a (0001)-oriented corundum-type gallium oxide surface (film thickness 9.1 Å) was studied in LDA (remark: doubtful: it includes the strain energy of another functional's geometry), where its surface energy σ equals 1.44 J m-2.
Within PBE, Au substituting for Ag (site 6 of 10) in Ag5Hg (space group P3m1) (2.5% Au) is found to have a mean density of states in a window of roughly ±0.4 eV centred on EF of 0.243 states/eV per atom.
The (110) surface of rutile TiO2 (space group P42/mnm) (9.7 Å film) was studied in LDA, where its calculated min. direct gap equals 1.446 eV. When bulk TiO2 (rutile, P42/mnm) is measured, the smallest direct gap is 3.2 eV.
The (11-20) surface of InGa2Al2Sb5 (space group R3m) (4.5 Å film) was studied in LDA, where its E_vac − E_CBM equals 4.00 eV.
Within PBEsol, a (110)-oriented cubic calcium sulfate surface (space group F-43m, cubic) (film thickness 6.0 Å) is found to have a mean distance to the closest neighbouring atom of 1.601 Å, a geometric slab thickness excluding atomic radii of 2.847 Å and a minimum distance between any two atoms of 1.480 Å.
Within rev-vdW-DF2, a nanosheet of 2H-tungsten ditelluride (space group P63/mmc, hexagonal) (1 layer thick) is found to have a formation energy per atom of 0.06 eV/atom.
Within PBE, a sheet of In8Se5S3 is found to have a harmonic mean of the directional hole effective masses of 4.397 m_e.
monoclinic Co2NiSi6 (space group C2/m, monoclinic) was studied in r²SCAN, where its mean density of states in a window of roughly ±0.4 eV centred on EF equals 0.235 states/eV per atom.
Within PBEsol, a sheet of Mo4TeS3Se4 (remark: doubtful) is found to have an E_vac − E_CBM of 3.69 eV.
Within Stillinger-Weber (force field), orthorhombic Zn4Se3Te (space group Amm2, orthorhombic) is found to have an average volume per atom of 24.3 A^3/atom.
Within r²SCAN, a (100)-oriented orthorhombic manganese phosphide surface (space group Pnma, orthorhombic) (film thickness 5.2 Å) is found to have a workfunction of 4.85 eV.
Within PBE, the (110) surface of FePtNi2 (space group Pmmm) (4.2 Å film) is found to have a mean distance to the closest neighbouring atom of 2.471 Å, a geometric slab thickness excluding atomic radii of 2.224 Å and a minimum distance between any two atoms of 2.437 Å.
Neutral zirconium on the hafnium site (ZrHf) (site 3 of 3) in orthorhombic ZrHf3O8 (space group Pmmm, orthorhombic) (relative to the pure elements, supercell of 24 atoms) was studied in PBEsol (remark: doubtful), where its defect formation energy equals 0.42 eV.
wurtzite magnesium sulfide (space group P63mc, hexagonal) was studied in GLLB-SC, where its calculated energy gap equals 6.30 eV.
monoclinic Li4Cd2SiGeO8 (space group C2, monoclinic) was studied in PBE (remark: doubtful), where its harmonic mean of the directional hole effective masses equals 2.945 m_e.
Within MACE-MPA-0 (machine-learned potential), monoclinic Ga2AlAs3 (space group Cc, monoclinic) is found to have a B0 of 72 GPa.